HSE12 gives Ba₂ZrGeO₆ in I4/mmm, tetragonal a theoretical E_g of 6.23 eV.
GW (G₀W₀@HSE06) gives MgCdZnSe3 in P63mc (at 3 GPa) a theoretical E_g of 2.76 eV.